Calculated properties

With optB88-vdW//r2SCAN+rVV10, we obtain for the reaction [C4H10O2Si]H* + Hf(NMe2)4 → [C4H10O2Si]Hf(NMe2)3* + HNMe2 (Hf(NMe2)4 = tetrakis(dimethylamido)hafnium) at a full inhibitor layer of butyltrihydroxysilane (bound by Si(nBu)(OH)3 + H* → SiC4H11O2* + H2O; 2.8 per nm²), less one molecule per cell, on amorphous SiO$_{2}$ surface with an OH density of 4.1 nm⁻² (surface cell area 1.45 nm²) (remark: not checked against measurements; from a constrained structure, not a true saddle; one patch of a glass that a learned potential made; the slab has a lower form) a transition-state energy relative to the separated reactants of -1.40 eV and a surface reaction barrier starting from the adsorbed state of -0.14 eV.